First-principles data

With detailed balance with unit sticking on optB88-vdW//rev-vdW-DF2, we obtain for (CH₃)₃CNH₂ on the Mo/Si-terminated (110) surface of tetragonal MoSi₂ (remark: the same calculation in rev-vdW-DF2 missed its lab check on binding energies) a log10(k_des/s⁻¹) at 200 °C of 3.0, a log10(k_des/s⁻¹) at 300 °C of 5.4 and a log10(k_des/s⁻¹) at 400 °C of 7.1.